Computed values

KNiCoF₆ (Cccm)
functional: r²SCAN+U
net spin moment: 0.0 Bohr magnetons per atom